Computed values

CoFBr (P21/m) was studied in PBEsol+DMFT, where its maximum PM-phase persistent d-shell moment equals 2.914 μ_B and its largest instantaneous d-shell moment m_inst equals 2.929 μ_B. Ti3C2Ge MAX phase was studied in PBEsol+DMFT, where its maximum PM-phase persistent d-shell moment equals 0.058 μ_B, its largest instantaneous d-shell moment m_inst equals 1.546 μ_B and its mass enhancement factor equals 1.093. LaCoP (I41md, no. 109) (on the lattice of LaRhP) was studied in PBEsol+DMFT, where its maximum PM-phase persistent d-shell moment equals 0.574 μ_B, its largest instantaneous d-shell moment m_inst equals 1.521 μ_B and its mass enhancement factor equals 1.757. Within PBEsol+DMFT, NbSi4C5 (I-4m2, no. 119) is found to have a maximum PM-phase persistent d-shell moment of 0.172 μ_B, a largest instantaneous d-shell moment m_inst of 1.652 μ_B and a mass enhancement factor of 1.091. Within PBEsol+DMFT, BaNiRhP2 (I-4m2, no. 119) is found to have a maximum PM-phase persistent d-shell moment of 0.108 μ_B, a largest instantaneous d-shell moment m_inst of 1.190 μ_B and a mass enhancement factor of 1.164. nickel(II) perrhenate (NiRe2O8) (P-3m1, no. 164) (+3% biaxial strain in the (0001) plane) was studied in PBEsol+DMFT, where its maximum PM-phase persistent d-shell moment equals 1.833 μ_B and its largest instantaneous d-shell moment m_inst equals 1.890 μ_B. TiAsSe (C2/m, no. 12) was studied in PBEsol+DMFT, where its maximum PM-phase persistent d-shell moment equals 0.005 μ_B, its largest instantaneous d-shell moment m_inst equals 1.566 μ_B and its mass enhancement factor equals 1.085. 2H-vanadium(IV) telluride (P63/mmc, no. 194) was studied in PBEsol+DMFT, where its maximum PM-phase persistent d-shell moment equals 0.782 μ_B, its largest instantaneous d-shell moment m_inst equals 2.009 μ_B and its mass enhancement factor equals 1.812. ZrNiGe half-Heusler (-1.5% biaxial strain in the (001) plane) was studied in PBEsol+DMFT, where its maximum PM-phase persistent d-shell moment equals 0.021 μ_B and its largest instantaneous d-shell moment m_inst equals 1.015 μ_B. Ni2GaSb (P-6m2) was studied in PBEsol+DMFT, where its maximum PM-phase persistent d-shell moment equals 0.049 μ_B, its largest instantaneous d-shell moment m_inst equals 0.983 μ_B and its mass enhancement factor equals 1.221. TiZr2 (I4/mmm) was studied in PBEsol+DMFT, where its maximum PM-phase persistent d-shell moment equals 0.119 μ_B, its largest instantaneous d-shell moment m_inst equals 1.638 μ_B and its mass enhancement factor equals 1.046. Within PBEsol+DMFT, tetragonal Mn3Ge (remark: not the ground state) is found to have a maximum PM-phase persistent d-shell moment of 2.303 μ_B and a largest instantaneous d-shell moment m_inst of 2.837 μ_B. L21 MnCo2Al (+1.2% biaxial strain in the (111) plane) was studied in PBEsol+DMFT, where its maximum PM-phase persistent d-shell moment equals 3.272 μ_B and its largest instantaneous d-shell moment m_inst equals 3.489 μ_B. Ba2Mn4PbGe3 (Amm2) was studied in PBEsol+DMFT, where its maximum PM-phase persistent d-shell moment equals 2.639 μ_B and its largest instantaneous d-shell moment m_inst equals 3.062 μ_B. Within PBEsol+DMFT, ordered Zr0.75Ti0.25TaSi (I4mm, no. 107) is found to have a maximum PM-phase persistent d-shell moment of 0.167 μ_B, a largest instantaneous d-shell moment m_inst of 1.620 μ_B and a mass enhancement factor of 1.039. Within PBEsol+DMFT, NbW3 (Immm, no. 71) (at 8 GPa) is found to have a maximum PM-phase persistent d-shell moment of 0.048 μ_B, a largest instantaneous d-shell moment m_inst of 1.697 μ_B and a mass enhancement factor of 1.017. Within PBEsol+DMFT, NbAuAl (P-6m2, no. 187) is found to have a maximum PM-phase persistent d-shell moment of 0.211 μ_B, a largest instantaneous d-shell moment m_inst of 1.795 μ_B and a mass enhancement factor of 1.169. BaPdAs2 (Cmcm, no. 63) was studied in PBEsol+DMFT, where its maximum PM-phase persistent d-shell moment equals 0.000 μ_B, its largest instantaneous d-shell moment m_inst equals 0.751 μ_B and its mass enhancement factor equals 1.012. Within PBEsol+DMFT, AuMnO2 (C2/m, no. 12) (on the lattice of AgMnO2) is found to have a maximum PM-phase persistent d-shell moment of 3.907 μ_B and a largest instantaneous d-shell moment m_inst of 3.983 μ_B. Hf2TaTiN2 (Amm2) was studied in PBEsol+DMFT, where its maximum PM-phase persistent d-shell moment equals 0.070 μ_B, its largest instantaneous d-shell moment m_inst equals 1.500 μ_B and its mass enhancement factor equals 1.046. Within PBEsol+DMFT, Ba3FeBi2O9 (P-3m1) (at 6 GPa) is found to have a maximum PM-phase persistent d-shell moment of 4.407 μ_B and a largest instantaneous d-shell moment m_inst of 4.477 μ_B. Within PBEsol+DMFT, ZrVSn (P4/nmm, no. 129) is found to have a maximum PM-phase persistent d-shell moment of 0.334 μ_B, a largest instantaneous d-shell moment m_inst of 1.970 μ_B and a mass enhancement factor of 1.310. Within PBEsol+DMFT, TiAu2 (I4/mmm, no. 139) (-2.4% biaxial strain in the (100) plane) is found to have a maximum PM-phase persistent d-shell moment of 0.383 μ_B, a largest instantaneous d-shell moment m_inst of 1.682 μ_B and a mass enhancement factor of 1.456. Within PBEsol+DMFT, FeCo2Pt6Ni3 (C2/m, no. 12) is found to have a maximum PM-phase persistent d-shell moment of 2.884 μ_B and a largest instantaneous d-shell moment m_inst of 3.049 μ_B.